Simulation summary

BiSI [Pmmn] by r2SCAN+rVV10 → formation energy ΔE_cp relative to the most competing phases 48 meV per atom